MgPbSSe (P2/m), neutral S vacancy, 32-atom cell, from the pure elements by DFT-r2SCAN -> formation enthalpy 2.67 eV